Calculated properties

cubic BeRu in Pm-3m, cubic by r2SCAN => density 8.60 g/cm³, cohesive energy 5.20 eV/atom, states at Fermi level 0.893 per eV per atom
monoclinic Mg₃I₂Cl₄ in C2/m, monoclinic by HSE06 => calculated band gap 5.54 eV